First-principles data

Q: What does rev-vdW-DF2//r2SCAN+rVV10 give for the reaction [C2H3O2]* + MoO2Cl2 → Cl* + [C2H3O2]MoO2Cl* at a full inhibitor layer of acetic acid (bound by AcOH → C2H3O2* + ½ H2; 7.4 per nm²) on bare W(110) (1.48 nm² cell) (remark: not checked against measurements; an unconfirmed saddle)?
A: The transition-state energy (relative to the separated reactants) is 1.45 eV.

Q: What does r2SCAN+rVV10 give for the reaction O-H* + MoO2Cl2 → O-MoO2Cl* + HCl at a full inhibitor layer of dichlorodimethylsilane (bound by SiMe2Cl2 + H* → SiC2H6Cl* + HCl; 3.6 per nm²), less one molecule per cell, on a-Al2O3 (7.2 OH/nm²) (cell footprint 1.11 nm²) (remark: not checked against measurements; one patch of a glass that a learned potential made; the slab has a lower form)?
A: The transition-state energy (relative to the separated reactants) is 0.65 eV, the activation barrier (from the adsorbed state) is 1.30 eV, the reaction energy (from the separated reactants to the adsorbed products) is 0.35 eV and the reaction energy (from the separated reactants to the separated products) is 0.11 eV.

Task: estimate the ωB97M-V//r2SCAN+rVV10 result for the reaction O-[C3H9Si]* + Ru(acac)2(CO)2 → O-Ru(acac)(CO)2* + [C3H9Si]acac (Ru(acac)2(CO)2 = bis(acetylacetonato)dicarbonylruthenium) at a full inhibitor layer of (dimethylamino)trimethylsilane (bound by SiMe3(NMe2) + H* → SiC3H9* + C2H7N; 0.7 per nm²) on methylated a-SiO2 (SiOCH model) with 2.8 Si-CH3 and 1.4 OH per nm² (cell footprint 1.45 nm²) (remark: not checked against measurements; one patch of a glass that a learned potential made; the slab may have a lower form).
Answer: transition-state energy (relative to the separated reactants) 2.14 eV, activation barrier (from the adsorbed state) 3.18 eV, reaction energy (from the separated reactants to the adsorbed products) 1.67 eV and reaction energy (from the separated reactants to the separated products) 1.78 eV

Q: What does optB88-vdW//r2SCAN+rVV10 give for the reaction HfCl4 → HfCl3* + Cl* at a full inhibitor layer of trichloro(propyl)silane (bound by Si(nPr)Cl3 → SiC3H7Cl* + 2 Cl*; 1.3 per nm²) on bare Ru(0001) (1.57 nm² cell) (remark: not checked against measurements; a higher saddle may lie on the way; the inhibitors move aside, over an unknown barrier)?
A: The transition-state energy (relative to the separated reactants) is -1.66 eV, the activation barrier (from the adsorbed state) is 0.39 eV and the shift of the transition-state energy by the inhibitor (inhibited less uninhibited surface, each at its best site) is 0.58 eV.

Task: estimate the optB88-vdW//r2SCAN+rVV10 result for the reaction N-H* + HfCp(NMe2)3 → N-Hf(C5H5)(NMe2)2* + HNMe2 (HfCp(NMe2)3 = (cyclopentadienyl)tris(dimethylamido)hafnium) at a full inhibitor layer of methanesulfonic acid (bound by MeSO3H + NH2* → CH3SO3* + NH3; 3.4 per nm²) on a-Si3N4 slab terminated by NH2 (4.3 nm⁻²) and NH (4.3 nm⁻²) (cell footprint 1.16 nm²) (remark: not checked against measurements; a spectator ligand has slipped on or left its metal; from a constrained structure, not a true saddle; its edge-sharing tetrahedra may be unusually reactive; one patch of a glass that a learned potential made; the slab has a lower form).
Answer: transition-state energy (relative to the separated reactants) 1.51 eV, activation barrier (from the adsorbed state) 2.53 eV and shift of the transition-state energy by the inhibitor (inhibited less uninhibited surface, each at its best site) 2.12 eV

Q: What does rev-vdW-DF2//r2SCAN+rVV10 give for the reaction O-H* + Hf(NEtMe)4 → O-Hf(NEtMe)3* + HNEtMe (Hf(NEtMe)4 = tetrakis(ethylmethylamido)hafnium) at a full inhibitor layer of acetic acid (bound by AcOH + OH* → C2H3O2* + H2O; 6.7 per nm²), less one molecule per cell, on a-HfO2 (6.7 OH/nm²) (cell footprint 1.19 nm²) (remark: not checked against measurements; a surface atom is drawn up, over an unknown barrier; from a constrained structure, not a true saddle; one patch of a glass that a learned potential made; the true top may be higher)?
A: The transition-state energy (relative to the separated reactants) is 0.28 eV and the shift of the transition-state energy by the inhibitor (inhibited less uninhibited surface, each at its best site) is 2.04 eV.

Q: What does optB88-vdW//r2SCAN+rVV10 give for the reaction Hf(NMe2)4 → C8H23HfN4* + H* (by C-H scission; Hf(NMe2)4 = tetrakis(dimethylamido)hafnium) at a full inhibitor layer of butylphosphonic acid (bound by BuPO3H2 → PC4H10O3* + ½ H2; 5.4 per nm²) on bare Cu(111) (1.48 nm² cell) (remark: not checked against measurements; a surface atom is drawn up, over an unknown barrier; from a constrained structure, not a true saddle)?
A: The transition-state energy (relative to the separated reactants) is 2.71 eV and the activation barrier (from the adsorbed state) is 3.46 eV.

Q: What does rev-vdW-DF2//r2SCAN+rVV10 give for the reaction MoCl5 → MoCl4* + Cl* on OH-covered Cu2O(100) (5.6 bridging OH per nm²), a model for native Cu oxide (cell footprint 1.43 nm²) (remark: r2SCAN+rVV10 missed its lab check on barriers; a lower path may exist; a spin crossing wasn't calculated)?
A: The transition-state energy (relative to the separated reactants) is -1.41 eV.